According to HSE, the (010) facet of orthorhombic F4NiSr [Cmc21, #36] (7.2-Å-thick slab) (remark: not the ground state) has a mean distance to the closest neighbouring atom of 2.062 Å, a slab thickness between the outermost nuclei of 5.784 Å and a separation of the closest pair of atoms of 1.954 Å.

At the r²SCAN level, the (100) surface of Ir2Ni [Immm] (12.1 Å film) shows a mean distance to the closest neighbouring atom of 2.565 Å, a slab thickness between the outermost nuclei of 10.53 Å and a separation of the closest pair of atoms of 2.511 Å.

According to HSE, the (100) surface of MgZn3O4 [C2/m] (11.0 Å film) has a mean distance to the closest neighbouring atom of 1.908 Å, a slab thickness between the outermost nuclei of 8.805 Å and a separation of the closest pair of atoms of 1.844 Å.

According to r²SCAN, the (001) facet of monoclinic Mo2V7W2 [C2/m, #12] (11.4-Å-thick slab) has a mean distance to the closest neighbouring atom of 2.491 Å, a slab thickness between the outermost nuclei of 10.25 Å and a separation of the closest pair of atoms of 2.298 Å.

At the r²SCAN level, the (110) facet of tetragonal Al4InY5 [P4/mmm, #123] (10.1-Å-thick slab) shows a mean distance to the closest neighbouring atom of 3.113 Å, a slab thickness between the outermost nuclei of 8.174 Å and a separation of the closest pair of atoms of 3.067 Å.

According to GGA-PBEsol, a (010) film of Ag2SnSe3 (about 13 Å thick ({110} on the underlying cubic axes), with Te for the outermost Se) has a mean distance to the closest neighbouring atom of 2.566 Å, a distance between the outermost atomic planes of 11.30 Å and a distance from a substituted site to the nearest host atom in the film of 2.695 Å.

At the HSE level, the (001) facet of orthorhombic Br3K2Tl [Immm, #71] (13.9-Å-thick slab) shows a mean distance to the closest neighbouring atom of 3.258 Å, a slab thickness between the outermost nuclei of 11.88 Å and a separation of the closest pair of atoms of 3.199 Å.

According to r²SCAN, the (110) facet of tetragonal Ga3Rh2Ru [P4/mmm, #123] (8.5-Å-thick slab) has a mean distance to the closest neighbouring atom of 2.543 Å, a slab thickness between the outermost nuclei of 6.536 Å and a separation of the closest pair of atoms of 2.497 Å.

According to r²SCAN, the (110) facet of tetragonal Al3Cu4W [P4/mmm, #123] (7.8-Å-thick slab) has a mean distance to the closest neighbouring atom of 2.493 Å, a slab thickness between the outermost nuclei of 6.477 Å and a separation of the closest pair of atoms of 2.448 Å.

At the HSE level, the (10-10) facet of trigonal CsKNa2Te2 [P-3m1, #164] (9.3-Å-thick slab) shows a mean distance to the closest neighbouring atom of 3.161 Å, a slab thickness between the outermost nuclei of 7.840 Å and a separation of the closest pair of atoms of 2.888 Å.

According to r²SCAN, the (110) facet of cubic RhSnZn [F-43m, #216] (4.3-Å-thick slab) has a mean distance to the closest neighbouring atom of 2.484 Å, a slab thickness between the outermost nuclei of 2.534 Å and a separation of the closest pair of atoms of 2.415 Å.

According to HSE, the (010) facet of orthorhombic Ag2GeS4Zn [Pmn21, #31] (13.9-Å-thick slab) has a mean distance to the closest neighbouring atom of 2.308 Å, a slab thickness between the outermost nuclei of 11.95 Å and a separation of the closest pair of atoms of 2.221 Å.

According to r²SCAN, the (100) facet of tetragonal Au3Pd4Sn [I4/mmm, #139] (8.4-Å-thick slab) has a mean distance to the closest neighbouring atom of 2.737 Å, a slab thickness between the outermost nuclei of 6.606 Å and a separation of the closest pair of atoms of 2.655 Å.

At the HSE level, the (110) surface of SrScCuTe3 [Cmcm] (4.0 Å film) shows a mean distance to the closest neighbouring atom of 2.689 Å, a slab thickness between the outermost nuclei of 2.810 Å and a separation of the closest pair of atoms of 2.530 Å.

At the r²SCAN level, the (100) facet of tetragonal Bi2CaPd4 [P42/mnm, #136] (8.0-Å-thick slab) shows a mean distance to the closest neighbouring atom of 2.709 Å, a slab thickness between the outermost nuclei of 7.994 Å and a separation of the closest pair of atoms of 2.614 Å.

At the HSE level, the (001) facet of orthorhombic BiInSe3 [Pnma, #62] (13.5-Å-thick slab) shows a mean distance to the closest neighbouring atom of 2.656 Å, a slab thickness between the outermost nuclei of 12.64 Å and a separation of the closest pair of atoms of 2.632 Å.